When an O atom (bonded to 3 In and 1 Ga; 3.23 Å from the defect) at an O vacancy (charge 0; the missing O was bonded to 2 In and 1 Ga; nearest metals Ga at 1.6 Å, In at 1.8 Å, In at 2.4 Å, Ga at 3.3 Å and Zn at 3.4 Å) in amorphous InGaZnO4 generated with a cooling rate of 3 K/ps is calculated with r²SCAN (remark: not checked against measurements; a learned potential made the glass; with the core hole its sign may differ), the initial-state O 1s core-level binding energy shift relative to the O average in the defect-free film is 0.06 eV and the initial-state O 1s core-level shift (CLS) from the same atom's binding energy in the pristine structure is -0.16 eV.
We ran RPBE//rev-vdW-DF2 on CH2NH adsorption on Si-terminated MnP-type RhSi(011), axes ordered b < a < c (remark: the same calculation in rev-vdW-DF2 missed its lab check) and found that its Ead (negative = bound) is -0.80 eV and its formation energy E_f with respect to gaseous CH4, NH3 and H2 is 1.66 eV.
We ran LDA on orthorhombic sodium tantalum oxide [Pnma, #62] (remark: the same calculation in r2SCAN+rVV10 missed its lab check; the soft mode is very sensitive to the pseudopotentials) and found that its static dielectric constant (at 0 K) is 112.0.
We ran r²SCAN + transition-state theory on H interstitial in amorphous Ga-Zn-O (Ga:Zn = 5:1) (model 3 (174 atoms/cell)) (remark: a learned potential made the glass; not checked against measurements) and found that its kinetic isotope effect for diffusion, DH/DD, at 100 °C is 2.3, its kinetic isotope effect for diffusion, DH/DD, at 200 °C is 2.1, its kinetic isotope effect for diffusion, DH/DD, at 300 °C is 1.9 and its kinetic isotope effect for diffusion, DH/DD, at 400 °C is 1.7.
When the (100) surface of CuAl [C2/m] (outer planes as cut: Cu/Al/Al/Cu at depths of 0.0/0.1/0.5/1.3 Å, axes: 12.1 × 4.1 × 6.9 Å) is calculated with RPBE//rev-vdW-DF2 (remark: not checked against measurements), the electron work function is 3.90 eV.
When the polar Pca2₁ phase of HfO2 with 6.25 cat.% Ce ((111) thin film under +2% epitaxial strain, equal biaxial, one Hf30Ce2O64 SQS supercell, single-domain, Cartesian 1 along the longest lattice vector of the polar cell, 3 along +P with fluorite as the zero of polarization) is calculated with PBEsol (remark: not checked against measurements), the elastic constant C11 is 301 GPa, the elastic constant C22 is 370 GPa, the elastic constant C33 is 365 GPa, the elastic constant C23 is 117 GPa, the elastic constant C13 is 86 GPa and the elastic constant C12 is 112 GPa.
When the point defect Sn_{C} in 4H-carborundum [P63mc, #186] (site 2b, first coordination shell 4 × Si, average site–Si distance 1.88 Å) is calculated with r²SCAN with HSE06 band edges (remark: a charge may not be stable; an unsure finite-size correction; the host's gap may be too narrow), the (+3/+2) level relative to the valence band maximum is 0.28 eV and the (+3/+2) level's depth below the conduction band minimum is 2.86 eV.
When an adlayer of CH3O on Si-terminated IrSi(011) (axes b < a < c) (1.57 nm² cell) is calculated with rev-vdW-DF2 (remark: not checked against measurements; the surface itself rearranges; at best metastable in rev-vdW-DF2; may be far too high, as forms that rebuild the surface were set aside), the average formation energy per adsorbate at a coverage of 10.8 nm⁻², relative to gas-phase CH4, H2O and H2 is 0.66 eV.
When the reaction CH3NC* → CH2NC* + H* on Ni(111) is calculated with rev-vdW-DF2 (remark: this method missed its lab check), the barrier height from the adsorbed reactant to the transition state is 1.15 eV.
When the band of the symmetric Mo-O stretch of O bonded to Mo (one mode per cell) at the reacting site after the step Si-H* + MoO2Cl2 → Si-MoO2Cl* + HCl on Si(100)-(2×1), with one H on each dimer atom (1.2 nm² cell) is calculated with r²SCAN+rVV10 (remark: not checked against measurements; this method's intensities are noisy on Si and Ge, and weak ones by twofold or more; the product may have lower forms), the IIR per cell (E ⊥ surface) is 36 km/mol.
When Sb on Zr's site in monoclinic ZrO2 [P21/c] (charge +1, no free-carrier scattering, 1e20 defects/cm³) is calculated with r²SCAN + T-matrix and Boltzmann transport (remark: this method missed its lab check on dopants that give free carriers; the host's anharmonic force constants fit less well than usual), the average phonon-defect relaxation rate 1/τ at 1.5 THz, mass mismatch only is 0.063 ns⁻¹, the average phonon-defect relaxation rate 1/τ at 2 THz, mass mismatch only is 0.23 ns⁻¹, the average phonon-defect relaxation rate 1/τ at 3 THz, mass mismatch only is 2.2 ns⁻¹, the average phonon-defect relaxation rate 1/τ at 4 THz, mass mismatch only is 7.8 ns⁻¹, the average phonon-defect relaxation rate 1/τ at 6 THz, mass mismatch only is 8.2 ns⁻¹ and the average phonon-defect relaxation rate 1/τ at 8 THz, mass mismatch only is 8.9 ns⁻¹.
We ran transition-state theory on r²SCAN+rVV10 on one H2 molecule in fluorosilicate glass (SiOF) with 7 atomic percent fluorine (model composition Si36F8O68) (passing through a ring of 12 Si and 12 O at one periodic cell's bottleneck, centred 2.5 Å from the nearest atom of the undisturbed structure, closest contact 2.39 Å between H of the gas and O of the glass) (remark: not checked against measurements; the glass is a bond-switching model; uncertain by an order of magnitude or more; a real film may be far more permeable) and found that its log10 permeability coefficient (mol m⁻¹ s⁻¹ Pa⁻¹) for that cell at 25 °C, dilute gas is -13.6, its log10 permeability coefficient (mol m⁻¹ s⁻¹ Pa⁻¹) for that cell at 200 °C, dilute gas is -13.0, its log10 permeability coefficient (mol m⁻¹ s⁻¹ Pa⁻¹) for that cell at 400 °C, dilute gas is -12.7 and its log10 permeability coefficient (mol m⁻¹ s⁻¹ Pa⁻¹) for that cell at 900 °C, dilute gas is -12.2.